First-principles data

vdW-DF-cx predicts that a free-standing 2D crystal of ordered GeS₀.₂₅Se₀.₂₅Te₀.₅ has a valence band maximum below the vacuum level of 4.45 eV. MACE-MPA-0 (machine-learned potential) predicts that Co$_3$Ni$_2$Si$_{10}$ (No. 166) has an elastic constant C$_{44}$ of 56.23 GPa. GGA-PBE gives SrReH9 (P63/mmc) a conduction-band effective mass of 1.43 m0. GGA-PBEsol gives ScGaAl2N4 (Pm) (+1.5% biaxial strain in the (010) plane) an a-axis lattice constant of 5.216 Å, a b lattice parameter of 3.186 Å, a lattice constant c of 5.683 Å, a D$_{calc}$ of 3.950 g/cc, an average nearest-neighbor distance of 1.931 Å and a shortest Al–X distance (X in the first shell) of 1.894 Å. GGA-PBE predicts that TaNbC2 (P-6m2) (at 10 GPa) has a volume per atom of 12.7 A^3/atom. GGA-PBEsol predicts that magnesium metatitanate (No. 12) has a hole eff. mass (directional harmonic avg.) of 2.157 m0. GGA-PBEsol gives a nanosheet of SnGeTe$_4$ a work function Φ of 4.99 eV. GGA-PBEsol predicts that NiCu (No. 65) (remark: doubtful) has a density of states within about 0.2 eV of the Fermi energy of 0.871 states/eV per atom. GGA-PBEsol gives CaFeSi2O6 (C2/c) (spins alternating (001) planes) a D$_{calc}$ of 3.686 g/cc and an average nearest-neighbor distance of 1.737 Å. As measured, CaFeSi2O6 (hedenbergite (monoclinic pyroxene), C2/c) has a density of 3.55 g/cm³. GGA-PBEsol predicts that Sr$_4$MoFe$_3$O$_{12}$ (No. 123) (-3% uniaxial strain parallel to [100]) (remark: doubtful) has an E(ε) − E(0) of 5.952 meV per atom. GGA-PBEsol predicts that In$_5$GaP$_6$ (No. 156) (+1.5% uniaxial strain parallel to [0001]) has a volume per atom of 24.7 A^3/atom. GGA-PBE predicts that Mg$_2$SrSn$_2$S$_5$ (No. 139) has a ΔH$_f$ of -1.09 eV per atom.